DFT results

Within r2SCAN meta-GGA, Si(001)/CoSi₂(001) heterointerface having a half plane of Co atoms, with Al atoms occupying Si sites (1.69×10¹⁴ per cm²) (remark: the contact is strongly strained; an idealized interface; this method failed its lab check) is found to have a site energy w.r.t. the main interface site (substitutional, bulk-like Si) of 1.17 eV, a substitutional impurity energy in the seventh atomic plane of silicon, referenced to the principal interface site of 1.13 eV, a substitutional impurity energy in the third atomic plane of silicon, referenced to the principal interface site of 0.91 eV, a relative energy when substituting for Si in the first Si atomic layer (main interface site = 0) of 0.39 eV, a solute energy relative to the main interface site (substituted for Si, second atomic layer on the CoSi₂ side) of 0.00 eV and a ΔE (substituting for Si in bulk CoSi₂, relative to the main interface site) of 0.21 eV.
Os (0001)/1L PtSe₂ was studied in r²SCAN+rVV10, where its unrelaxed interfacial cleavage energy equals 1.728 J/m^2, its interface distance d equals 2.359 Å, its work function Φ of the contact equals 5.501 eV and its vacuum-level shift ΔE_vac upon sheet adsorption equals -0.423 eV.
Within r2SCAN meta-GGA, Ti5Si3 on Si(110), with segregated Sr is found to have an interface energy E_int of 0.65 J/m^2.
a ZnSnAs₂ (100) (I-42d)/CdSnP₂ (100) (I-42d) stack, lattice match 2 was studied in r²SCAN+rVV10 with HSE06 band edges (remark: not checked against measurements), where its E_v(ZnSnAs₂) - E_v(CdSnP₂) equals 0.47 eV and its E_c(ZnSnAs₂) - E_c(CdSnP₂) equals -0.09 eV.
an In₄Se₃ (010) (Pnnm)/Ag₂SeO₄ (011) (Fddd) stack was studied in r²SCAN+rVV10 with HSE06 band edges, where its E_v(In₄Se₃) - E_v(Ag₂SeO₄) equals 1.90 eV and its E_c(In₄Se₃) - E_c(Ag₂SeO₄) equals 0.49 eV.
Pnma PtSi(011) on R-3 CaPtF6(01-12) was studied in r²SCAN+rVV10 (remark: this method failed a lab check: work of separation), where its work per unit area to separate the interface into two free surfaces equals 1.83 J/m^2.
a film of AlP (110) (F-43m) on AlGaAs₂ (100) (P-4m2) [zincblende (110)], lattice match 3 was studied in r²SCAN+rVV10, where its reversible work per unit area to separate the interface into two free surfaces equals 1.18 J/m^2, its smallest atom-to-atom distance between the two slabs equals 2.36 Å and its interfacial dipole step Δ_dip equals 0.13 eV.
Within r2SCAN meta-GGA, Zr impurity at the Mo site of the MoSi₂(001)/Si(110) heterointerface (0.8×10¹⁴ per cm²) (remark: the contact is strongly strained; an idealized interface; this method failed its lab check) is found to have a segregation energy from bulk MoSi₂ of -1.57 eV.
Os deposited on a-ZrO₂ was studied in r2SCAN meta-GGA (remark: a learned potential made the glass), where its Φ_m,vac (separated metal slab) equals 4.885 eV and its work of separation with slabs frozen at the interface geometry equals 2.543 J/m^2.
Within r²SCAN+rVV10, a film of MoSe₂ (0001) (P6₃/mmc) on BaF₂ (111) (Fm-3m) is found to have a work per unit area to separate the interface into two free surfaces of 0.27 J/m^2, a shortest nearest-neighbour distance across the interface of 3.07 Å and an interface dipole (ID) of 0.10 eV.
Within r²SCAN+rVV10 with HSE06 band edges, the 2D heterostructure PtTeSe/MoSSe (remark: this method failed a lab check: barrier for holes) is found to have an E_v(MoSSe) - E_v(PtTeSe) of -0.003 eV.
Within r²SCAN+rVV10, a film of NbN (10-10) (P-6m2) on CdSe (110) (F-43m) is found to have a shortest nearest-neighbour distance across the interface of 2.33 Å and an interface dipole (ID) of -0.08 eV.
Ru₃Re deposited on a-Al₂O₃ was studied in r2SCAN meta-GGA (remark: a learned potential made the glass), where its Φ_m,vac (separated metal slab) equals 4.426 eV and its work of separation with slabs frozen at the interface geometry equals 1.568 J/m^2.
an Au (100) (Fm-3m)/CuScO₂ (10-10) (P6₃/mmc) stack was studied in r²SCAN+rVV10 with HSE06 band edges (remark: this method failed a lab check: a barrier's change between two metals on one substrate), where its n-type Schottky barrier equals 2.35 eV and its p-type Schottky barrier equals 1.31 eV.
a NaI (110) (Fm-3m)/Ba₃V₂O₈ (01-12) (R-3m) stack was studied in r²SCAN+rVV10 with HSE06 band edges, where its E_v(NaI) - E_v(Ba₃V₂O₈) equals 1.29 eV and its E_c(NaI) - E_c(Ba₃V₂O₈) equals 0.42 eV.
Pmc21 AlGaN2(100) [wurtzite (11-20)] on R-3m CdCN2(01-12) was studied in r²SCAN+rVV10, where its work per unit area to separate the interface into two free surfaces equals 1.32 J/m^2, its shortest nearest-neighbour distance across the interface equals 1.88 Å and its interface dipole (ID) equals 0.72 eV.
Within r2SCAN meta-GGA, Mo-for-Pt substitution at the PtSi/Si interface, PtSi(001) ∥ Si(001) (0.84×10¹⁴ per cm²) (remark: the Fermi level reaches a band edge; an idealized interface; this method failed its lab check) is found to have a change in n-type Schottky barrier height (doped − undoped) of -0.08 eV.
Ta3Ga on amorphous ZrO2 was studied in r2SCAN meta-GGA (remark: a learned potential made the glass; this method failed a lab check: effective work function on HfO₂), where its WF_eff equals 3.983 eV.
P63mc GaN(10-10) on P3221 SiO2(10-10) was studied in r²SCAN+rVV10, where its shortest nearest-neighbour distance across the interface equals 1.79 Å.
YIr on c-BN (110) was studied in r²SCAN with HSE06 band edges (remark: this method failed its lab check), where its n-type Schottky barrier equals 2.18 eV and its p-type Schottky barrier equals 3.60 eV.
a KPrS₂ (0001) (R-3m)/ZnS (10-10) (P6₃mc) [4H polytype] stack was studied in r²SCAN+rVV10 with HSE06 band edges (remark: 4f levels left out), where its E_v(KPrS₂) - E_v(ZnS) equals 3.01 eV and its E_c(KPrS₂) - E_c(ZnS) equals 2.64 eV.
the interface of In₀.₁₈₇₅Al₀.₁₈₇₅Ga₀.₆₂₅P with GaAs₁₋ₓPₓ (x = 0.5) on GaP(001) was studied in HSE06 + SOC, where its E_c(GaAs₀.₅P₀.₅) - E_c(In₀.₁₈₇₅Al₀.₁₈₇₅Ga₀.₆₂₅P) equals 0.152 eV, its E_v(In₀.₁₈₇₅Al₀.₁₈₇₅Ga₀.₆₂₅P) - E_v(GaAs₀.₅P₀.₅) equals -0.404 eV, its calculated band gap E_g of In₀.₁₈₇₅Al₀.₁₈₇₅Ga₀.₆₂₅P equals 2.068 eV and its calculated band gap E_g of GaAs₀.₅P₀.₅ equals 1.816 eV.
Within r²SCAN+rVV10, P4/nmm ZrSiSe(001) on C2221 Y3TaO7(010) (remark: this method failed a lab check: work of separation) is found to have a work per unit area to separate the interface into two free surfaces of 1.01 J/m^2.
Within r²SCAN+rVV10 with HSE06 band edges, a MgH₂ (101) (P4₂/mnm)/InPO₄ (010) (Cmcm) stack is found to have an E_v(MgH₂) - E_v(InPO₄) of 1.35 eV and an E_c(MgH₂) - E_c(InPO₄) of 1.71 eV.